{"compound": "strontium lead oxide Sr3PbO4", "space_group": "Pm-3m", "method": "WC", "remark": "doubtful: it includes the strain energy of another functional's geometry", "energy of mixing from SrO and PbO in the Fm-3m structure [meV/atom]": -36.77}